| Formula | Symmetry | System | Method | Remark | Result |
|---|---|---|---|---|---|
| NaYOS | R-3m | keeping the YAgOS lattice | SevenNet-l3i5 (machine-learned potential) | without LO-TO splitting | highest zone-center phonon frequency 541 cm-1 |
| MgBeZn2Te4 | R3m | -0.8% biaxial strain in the (10-10) plane | TASK | - | calculated band gap 3.00 eV |
| KNaTiF6 | P312 | +3% biaxial strain in the (10-10) plane | PBEsol | - | calculated band gap 5.13 eV |
| ZrN2O6F2 | P-3m1 | - | AK13 | doubtful | mean electron effective mass 1.10 m_e |
| barium lanthanum cobalt oxide BaLaCoO4 | I4mm | - | mBEEF | - | formation energy -2.63 eV/atom |
| indium aluminum bismuth antimonide In4AlBi2Sb3 | P1 | - | LDA | doubtful: it includes the strain energy of another functional's geometry | energy of mixing from In4AlSb5 and In4AlBi5 in the I-4 structure 1.586 meV/atom |
| magnesium cadmium zinc sulfide MgCdZnS3 | P3m1 | -3.6% equibiaxial strain in (0001), other strain components zero | r2SCAN | - | mean distance to the nearest neighbour 2.356 Å; shortest distance from Cd to its first shell of neighbours 2.469 Å; longest distance from Cd to its first shell of neighbours 2.479 Å |
| FeCo2In4 | I4/mmm | - | HSE06 | doubtful: the cell isn't fully relaxed | calculated band gap 0.00 eV |